Calculated properties

Task: estimate the DFT (LDA) result for $\mathrm{Li_{i}}^{×}$ in cesium manganese telluride (CsMnTe$_2$) (P$\bar{1}$) (supercell size: 32 atoms) (remark: doubtful).
Answer: total spin magnetic moment of the cell 0.329 Bohr magnetons and maximum atom-resolved spin moment 4.117 Bohr magnetons

Q: What does DFT-PBEsol give for V9Zn2Si16 (C2) (middle pair)?
A: The electronic DOS in a window of about ±0.4 eV centered on the Fermi energy is 0.443 states/eV per atom and the pairwise interaction energy ΔE$_{int}$ (positive = repulsive) is 0.174 eV.

Q: What does hybrid DFT (HSE06) give for the (001) surface plane of lanthanum palladium arsenide (La$_2$PdAs) (Cmcm) (t$_{film}$ = 8.7 Å)?
A: The electronic DOS in a window of about ±0.2 eV centered on the Fermi energy is 0.671 states/eV per atom.

Task: estimate the DFT (r2SCAN) result for Mg substituting for Ti in BaTiO3 (Amm2) (1 in 8) (remark: doubtful).
Answer: substitution energy 6.3 eV

Task: estimate the DFT (r2SCAN) result for the (11$\bar{2}$0) surface plane of MgYNi$_2$Ga$_2$ intermetallic (P$\bar{3}$m1) (t$_{film}$ = 8.3 Å).
Answer: WF 4.2 eV

Task: estimate the DFT (r2SCAN) result for Ni$_2$AuIn intermetallic (P6mm).
Answer: calculated band gap E$_g$ 0.0 eV

Q: What does DFT (LDA) give for $\mathrm{H_{i}}^{×}$ in potassium lanthanum indium chloride (KLaIn$_2$Cl$_6$) (R3) (supercell size: 30 atoms)?
A: The total spin magnetic moment of the cell is 1 Bohr magnetons and the maximum atom-resolved spin moment is 0.215 Bohr magnetons.

Task: estimate the DFT (LDA) result for W$_2$Pt$_6$CuAg$_3$ intermetallic (I4mm) (remark: doubtful: it includes the strain energy of another functional's geometry).
Answer: E$_f$ -0.1 eV per atom

Q: What does DFT (LDA) give for Ta$_2$Nb$_2$Pt$_5$ intermetallic (Immm) (remark: doubtful: it includes the strain energy of another functional's geometry)?
A: The E$_{mix}$ (ref. Ta$_4$Pt$_5$ and Nb$_4$Pt$_5$, both I4/mmm) is -1.134 meV per atom.

Q: What does hybrid DFT (HSE06) give for the (100) surface plane of tin germanide (SnGe$_2$) (C2/m) (H-terminated 9.0 Å slab) (remark: doubtful: this k-mesh is coarse for a metal)?
A: The E$_{vac}$ − E$_{VBM}$ is 5.1 eV.

Task: estimate the r2SCAN+D3(BJ) result for a sheet of AgSeO3 (P21/m) (2 layers).
Answer: WF 5.9 eV

Task: estimate the PET-OMat-S (machine-learned potential) result for Rh$_2$CeB$_2$C (I4/mmm).
Answer: E$_f$ -0.6 eV per atom

Q: What does mTASK give for $\mathrm{V_{O}}^{×}$ (next to 1 W) in hexagonal WO$_3$ (P6$_3$/mcm) (supercell size: 24 atoms) (remark: doubtful: the moment doesn't fit the electron count, so bands are partly filled on this k-mesh)?
A: The total spin magnetic moment of the cell is 0.514 Bohr magnetons and the maximum atom-resolved spin moment is 0.154 Bohr magnetons.

Q: What does BEEF-vdW give for the (100) surface plane of BaScAu intermetallic (P4/nmm) (t$_{film}$ = 7.2 Å)?
A: The WF is 2.8 eV.

Task: estimate the DFT-PBEsol result for Al$_4$Ga$_6$P$_8$SbAs (Pm).
Answer: reciprocal of the direction-averaged inverse hole effective mass 0.219 m0 and E$_{mix}$ (ref. Ga$_3$Al$_2$P$_4$As and Ga$_3$Al$_2$P$_4$Sb, both R3m) 1.309 meV per atom

Task: estimate the hybrid DFT (HSE06) result for $\mathrm{Sc_{Al}}^{×}$ in Sc$_4$AgZn$_2$Al intermetallic (R$\bar{3}$m) (supercell size: 32 atoms).
Answer: electronic DOS in a window of about ±0.4 eV centered on the Fermi energy 0.602 states/eV per atom

Q: What does hybrid DFT (HSE06) give for the (010) surface of Mg5Rh6Bi (Cmmm) (19.8 Å film)?
A: The WF is 4.2 eV.

Q: What does DFT (LDA) give for the (100) surface plane of CdLi$_2$SiS$_4$ (I$\bar{4}$) (t$_{film}$ = 14.0 Å)?
A: The CBM depth below vacuum is 3.4 eV.

Task: estimate the DFT-PBEsol result for a free-standing 2D crystal of iron niobium sulfide (FeNb$_2$S$_6$) (C2/m) (2-layer).
Answer: WF 5.7 eV

Q: What does MVS give for the (010) surface of alpha-OsP4 (P21/c) (4.7 Å film)?
A: The calculated smallest direct gap is 0.666 eV.
Experiment gives bulk OsP4 (h, triclinic, P-1) a band gap of 0.6 eV (powder, 450 to 500 K, thermal gap, twice the resistivity activation energy, resistivity vs temperature).

Task: estimate the DFT (LDA) result for $\mathrm{V_{Ti}}^{×}$ (site 1 of 2) in strontium calcium titanium nitride (SrCaTi$_2$N$_4$) (P4mm) (supercell size: 32 atoms) (remark: doubtful: the moment doesn't fit the electron count, so bands are partly filled on this k-mesh).
Answer: total spin magnetic moment of the cell 3.111 Bohr magnetons and maximum atom-resolved spin moment 0.938 Bohr magnetons

Task: estimate the DFT (LDA) result for Pb substituting for Ge (site 2 of 2) in La8SiGe5 (I-4) (1 in 10).
Answer: electronic DOS in a window of about ±0.4 eV centered on the Fermi energy 0.592 states/eV per atom

Q: What does DFT-PBEsol give for the (100) surface of WRu3 (I4/mmm) (5.7 Å film) (remark: doubtful)?
A: The electronic DOS in a window of about ±0.2 eV centered on the Fermi energy is 1.263 states/eV per atom.

Task: estimate the hybrid DFT (HSE06) result for $\mathrm{Sn_{Nb}}$ (next to 1 C and 5 N) in Nb$_3$Ti$_5$C$_2$N$_6$ (Pm) (site fraction 1/6).
Answer: electronic DOS in a window of about ±0.4 eV centered on the Fermi energy 0.318 states/eV per atom

Task: estimate the hybrid DFT (HSE06) result for the (100) surface plane of AuAg$_4$In intermetallic (C2/m) (t$_{film}$ = 8.7 Å) (remark: doubtful: the k-mesh, or the interpolation on it, may be too coarse).
Answer: WF 4.2 eV

Task: estimate the DFT-PBEsol result for Zr$_2$N$_2$O (I4/mmm).
Answer: V/N 18 Å³/atom

Task: estimate the hybrid DFT (HSE06) result for MgScZr (P4/nmm).
Answer: electronic DOS in a window of about ±0.2 eV centered on the Fermi energy 0.661 states/eV per atom

Task: estimate the SG4 result for HgCd$_2$STe$_2$ (I$\bar{4}$m2).
Answer: V/N 31 Å³/atom

Task: estimate the DFT (r2SCAN) result for $\mathrm{Ag_{Pb}}$ (site 1 of 3) in magnesium lead tin sulfide (MgPb$_3$Sn$_2$S$_6$) (P3m1) (site fraction 1/9).
Answer: a-axis lattice constant 4.031 Å, cell length c 20.41 Å, mean distance between the dopant and its 6 nearest neighbours 2.860 Å and ΔV$_{atom}$/V$_{atom}$ -2.224 %

Task: estimate the EAM (force field) result for the (010) surface plane of PdAuAg$_4$ intermetallic (C2/m) (t$_{film}$ = 4.1 Å).
Answer: surface energy σ 1.1 J/m^2

Task: estimate the DFT-PBEsol result for the (110) surface plane of zirconium niobium nitride (Zr$_3$NbN$_3$) (Cmcm) (t$_{film}$ = 12.6 Å).
Answer: electronic DOS in a window of about ±0.2 eV centered on the Fermi energy 0.726 states/eV per atom

Task: estimate the DFT-PBEsol result for the (001) surface plane of rock-salt GaTe (Fm$\bar{3}$m) (t$_{film}$ = 8.7 Å).
Answer: surface energy σ 0.3 J/m^2